* wet-etch step in which aqueous OH⁻ breaks the Ge-H bond of SiGe (modeled as the cluster Ge(SiH3)(OH)2-H), 3 further explicit waters, etchant at 1 mol/L, an alternative to the lowest path found, associative path: ωB97M-V/C-PCM//B3LYP-D4 (remark: this method missed its lab check; ωB97M-V's barriers for Ge and SiGe are far above those from measured etch rates) activation free energy at 25 °C (largest rise from the reactants or any earlier minimum) 86.0 kJ mol⁻¹
* aqueous cleavage of the Si-Si bond of SiH(OSiH3)2-SiH3 (a cluster model of silicon's native oxide) by F⁻, 3 further explicit waters, etchant at 1 mol/L, associative path: LC-ωPBE-D3(BJ)/SMD//B3LYP-D4 (remark: this method missed its lab check; B3LYP-D4 and ωB97M-V disagree, so the saddle may be misplaced) activation free energy at 25 °C (largest rise from the reactants or any earlier minimum) 75.6 kJ mol⁻¹, common logarithm of the transition-state theory (TST) rate per bond per second in 1 molar etchant at 25 °C -0.5
* the aqueous cleavage of the Si-Si bond of Si(OH)2F-SiH3 (a cluster model of silicon) by HF, 3 further explicit waters, etchant at 1 mol/L, an alternative to the lowest path found, associative path: DLPNO-CCSD(T)/CBS//B3LYP-D4 plus ωB97M-V/SMD solvation (remark: this method missed its lab check) activation free energy at 25 °C (largest rise from the reactants or any earlier minimum) 100.0 kJ mol⁻¹
* acid hydrolysis of the Si–O bond in the low-k organosilicate cluster model Si(CH3)(OH)2-OSi(OH)3 by aqueous H3O⁺, 3 further explicit waters, etchant at 1 mol/L, associative path: ωB97M-V/SMD//B3LYP-D4 (remark: this method missed its lab check; probably too high, as the hydronium must stay beside the bond) activation free energy at 25 °C (largest rise from the reactants or any earlier minimum) 97.2 kJ mol⁻¹, common logarithm of the transition-state theory (TST) rate per bond per second in 1 molar etchant at 25 °C -4.2, log_10 of the per-bond second-order Eyring rate constant (M⁻¹ s⁻¹) at 25 °C in the dilute limit -4.2
* aqueous-phase Ga–O bond scission by OH⁻ in the gallium silicate model cluster [Ga(OH)3-OSi(OH)3]⁻, 3 further explicit waters, etchant at 1 mol/L, hydrolysis: r²SCAN-D4/SMD//B3LYP-D4 (remark: this method missed its lab check; continuum solvation is poor at so high a charge; the metal has fewer neighbors than in many solids, so may react far more easily than its film; the metal may hold too few waters; ωB97M-V's barriers on metals are below measured ones; forms with a further bridge, which can be much lower, were left out) activation free energy at 25 °C (largest rise from the reactants or any earlier minimum) 36.3 kJ mol⁻¹, common logarithm of the transition-state theory (TST) rate per bond per second in 1 molar etchant at 25 °C 6.4
* cleavage of the Si–O bond by aqueous HF2⁻ in the Si(OH)F2-OSi(OH)3 cluster model of SiO2, 3 further explicit waters, etchant at 1 mol/L, an alternative to the lowest path found, associative path: r²SCAN-D4/SMD//B3LYP-D4 (remark: this method missed its lab check) activation free energy at 25 °C (largest rise from the reactants or any earlier minimum) 45.0 kJ mol⁻¹
* aqueous cleavage of the Si-O bond of Si(CH=CH2)(OH)2-OSiH3 (a cluster model of a low-k film or a silane's monolayer) by H3PO4, 3 further explicit waters, etchant at 1 mol/L, associative path: r²SCAN-D4/SMD//B3LYP-D4 (remark: this method missed its lab check) activation free energy at 25 °C (largest rise from the reactants or any earlier minimum) 72.2 kJ mol⁻¹, common logarithm of the transition-state theory (TST) rate per bond per second in 1 molar etchant at 25 °C 0.2
* oxidation of the Ge–Si linkage in the SiGe model compound GeF3–SiH3 with AcOOH in H2O, 3 further explicit waters, etchant at 1 mol/L, multistep oxidation: r²SCAN-D4/SMD//B3LYP-D4 (remark: this method missed its lab check; ωB97M-V's barriers for Ge and SiGe are far above those from measured etch rates) activation free energy at 25 °C (largest rise from the reactants or any earlier minimum) 30.2 kJ mol⁻¹, common logarithm of the transition-state theory (TST) rate per bond per second in 1 molar etchant at 25 °C 7.5
* Ge–Si bond oxidation in GeH2(SiH3)-SiH3 (SiGe cluster model) by aqueous Cl2, 3 further explicit waters, etchant at 1 mol/L, one-step oxidation: r²SCAN-D4/SMD//B3LYP-D4 (remark: this method missed its lab check; ωB97M-V's barriers for Ge and SiGe are far above those from measured etch rates) activation free energy at 25 °C (largest rise from the reactants or any earlier minimum) 68.9 kJ mol⁻¹, common logarithm of the transition-state theory (TST) rate per bond per second in 1 molar etchant at 25 °C 0.7
* Si–C bond-breaking reaction of Si(OH)2F-CH2SiH3 (a cluster modeling SiC or SiCO) with OH⁻ in water, 3 further explicit waters, etchant at 1 mol/L, associative path: ωB97M-V/C-PCM//B3LYP-D4 (remark: this method missed its lab check) activation free energy at 25 °C (largest rise from the reactants or any earlier minimum) 109.0 kJ mol⁻¹, common logarithm of the transition-state theory (TST) rate per bond per second in 1 molar etchant at 25 °C -6.3
* wet-etch reaction in which aqueous OH⁻ cleaves the P-O bond of PO(OH)2-OPO(OH)2 (a molecular model of phosphosilicate glass), 3 further explicit waters, etchant at 1 mol/L, an alternative to the lowest path found, direct path with no adduct: PBE0-D3(BJ)/SMD//B3LYP-D4 (remark: this method missed its lab check) activation free energy at 25 °C (largest rise from the reactants or any earlier minimum) 122.1 kJ mol⁻¹
* oxidation of the Si–Si bond in the silicon cluster model SiH(SiH3)(OH)-SiH3 by HO2⁻ in aqueous solution, 3 further explicit waters, etchant at 1 mol/L, multistep oxidation: DLPNO-CCSD(T)/CBS//B3LYP-D4 plus ωB97M-V/SMD solvation (remark: this method missed its lab check) activation free energy at 25 °C (largest rise from the reactants or any earlier minimum) 34.1 kJ mol⁻¹, common logarithm of the transition-state theory (TST) rate per bond per second in 1 molar etchant at 25 °C 6.8
* the aqueous oxidation of the Si-H bond of SiH(SiH3)2-H (a cluster model of silicon) by H2O2 with F⁻, 3 further explicit waters, etchant at 1 mol/L, its parts already together, an alternative to the lowest path found, multistep oxidation: PBE0-D3(BJ)/SMD//B3LYP-D4 (remark: this method missed its lab check) activation free energy at 25 °C (largest rise from the reactants or any earlier minimum) 113.6 kJ mol⁻¹
* aqueous cleavage of the Si-C bond of Si(OH)3-CH2NH2 (a cluster model of a low-k film, as made or after a plasma) by F⁻, 3 further explicit waters, etchant at 1 mol/L, associative path: ωB97M-V/SMD//B3LYP-D4 (remark: this method missed its lab check) activation free energy at 25 °C (largest rise from the reactants or any earlier minimum) 112.1 kJ mol⁻¹, common logarithm of the transition-state theory (TST) rate per bond per second in 1 molar etchant at 25 °C -6.8, log_10 of the per-bond second-order Eyring rate constant (M⁻¹ s⁻¹) at 25 °C in the dilute limit -6.8
* aqueous reaction Si(NH2)F2-N(SiH3)2 + HF + H3O⁺ (Si–N cleavage, silicon nitride cluster model), 3 further explicit waters, etchant at 1 mol/L, its parts already together, associative path: ωB97M-V/SMD//B3LYP-D4 (remark: this method missed its lab check; probably overstates the barrier, as another protonated group would leave first; ωB97M-V's Si-N barriers are far below those from measured etch rates) activation free energy at 25 °C (largest rise from the reactants or any earlier minimum) 33.9 kJ mol⁻¹, log10(k_Eyring/s⁻¹) per bond at 25 °C with 1 mol/L pre-associated etchant 6.9
* the aqueous cleavage of the Ti-N bond of Ti(OH)3-NHTi(OH)3 (a cluster model of the oxidised surface of a nitride of Ti) by OH⁻, 3 further explicit waters, etchant at 1 mol/L, hydrolysis: LC-ωPBE-D3(BJ)/SMD//B3LYP-D4 (remark: this method missed its lab check; the metal has fewer neighbors than in many solids, so may react far more easily than its film; the metal may hold too few waters; ωB97M-V's barriers on metals are below measured ones; forms with a further bridge, which can be much lower, were left out) activation free energy at 25 °C (largest rise from the reactants or any earlier minimum) 18.7 kJ mol⁻¹, common logarithm of the transition-state theory (TST) rate per bond per second in 1 molar etchant at 25 °C 9.5
* hydrolytic Si–N scission by the acid H3O⁺(aq) in a Si(NH2)2(OH)-N(SiH3)2 cluster representing silicon nitride, 3 further explicit waters, etchant at 1 mol/L, an alternative to the lowest path found, associative path: r²SCAN-D4/SMD//B3LYP-D4 (remark: this method missed its lab check; ωB97M-V's Si-N barriers are far below those from measured etch rates) activation free energy at 25 °C (largest rise from the reactants or any earlier minimum) 73.9 kJ mol⁻¹
* the aqueous cleavage of the Si-H bond of Si-H on the dimer of a nine-atom cage cut from Si(100) and capped with H (a cluster model of silicon) by HF, 3 further explicit waters, etchant at 1 mol/L, direct path with no adduct: PBE0-D3(BJ)/SMD//B3LYP-D4 (remark: this method missed its lab check) activation free energy at 25 °C (largest rise from the reactants or any earlier minimum) 114.2 kJ mol⁻¹, common logarithm of the transition-state theory (TST) rate per bond per second in 1 molar etchant at 25 °C -7.2
* the aqueous cleavage of the Si-Ge bond of Si(OSiH3)3-GeH3 (a cluster model of SiGe under its native oxide) by water, 3 further explicit waters, in pure water, an alternative to the lowest path found, direct path with no adduct: ωB97M-V/SMD//B3LYP-D4 (remark: this method missed its lab check; ωB97M-V's barriers for Ge and SiGe are far above those from measured etch rates) activation free energy at 25 °C (largest rise from the reactants or any earlier minimum) 95.3 kJ mol⁻¹
* the aqueous cleavage of the Si-N bond of Si(NH2)3-NH2 (a cluster model of silicon nitride) by OH⁻ with N(CH3)4⁺, 3 further explicit waters, etchant at 1 mol/L, its parts already together, associative path: PBE0-D3(BJ)/SMD//B3LYP-D4 (remark: this method missed its lab check; ωB97M-V's Si-N barriers are far below those from measured etch rates) activation free energy at 25 °C (largest rise from the reactants or any earlier minimum) 68.1 kJ mol⁻¹, log10(k_Eyring/s⁻¹) per bond at 25 °C with 1 mol/L pre-associated etchant 0.9
* Zn(OH)(H2O)2-OIn(OH)2(H2O) + HF2⁻ reaction in water (Zn-O cleavage, cluster model of In, Ga, Zn or Sn oxide, e.g. IGZO, ITO), 3 further explicit waters, etchant at 1 mol/L, a path on which the metal first binds the new group: ωB97M-V/SMD//B3LYP-D4 (remark: this method missed its lab check; the metal has fewer neighbors than in many solids, so may react far more easily than its film; the metal may hold too few waters; ωB97M-V's barriers on metals are below measured ones; forms with a further bridge, which can be much lower, were left out) activation free energy at 25 °C (largest rise from the reactants or any earlier minimum) 36.4 kJ mol⁻¹, common logarithm of the transition-state theory (TST) rate per bond per second in 1 molar etchant at 25 °C 6.4
* aqueous-phase scission of the silicon–oxygen bond in Si(OSiH3)F2-OSiH3 (a molecular model for SiO2) by HF, 1 further explicit water, etchant at 1 mol/L, associative path: ωB97M-V/SMD//B3LYP-D4 (remark: this method missed its lab check) activation free energy at 25 °C (largest rise from the reactants or any earlier minimum) 49.6 kJ mol⁻¹, common logarithm of the transition-state theory (TST) rate per bond per second in 1 molar etchant at 25 °C 4.1, log_10 of the per-bond second-order Eyring rate constant (M⁻¹ s⁻¹) at 25 °C in the dilute limit 4.1
* the aqueous cleavage of the Sn-O bond of Sn(OH)3-OSn(OH)2CH3 (a cluster model of a tin-oxo resist) by HF2⁻, 3 further explicit waters, etchant at 1 mol/L, an alternative to the lowest path found, a path on which the metal first binds the new group: ωB97M-V/SMD//B3LYP-D4 (remark: this method missed its lab check; the metal has fewer neighbors than in many solids, so may react far more easily than its film; the metal may hold too few waters; ωB97M-V's barriers on metals are below measured ones; forms with a further bridge, which can be much lower, were left out) activation free energy at 25 °C (largest rise from the reactants or any earlier minimum) 53.1 kJ mol⁻¹
* the aqueous cleavage of the Si-O bond of Si(OH)2F-OSiH3 (a cluster model of SiO2) by OH⁻ with N(CH3)4⁺, 3 further explicit waters, etchant at 1 mol/L, its parts already together, associative path: ωB97M-V/C-PCM//B3LYP-D4 (remark: this method missed its lab check) activation free energy at 25 °C (largest rise from the reactants or any earlier minimum) 41.3 kJ mol⁻¹, log10(k_Eyring/s⁻¹) per bond at 25 °C with 1 mol/L pre-associated etchant 5.6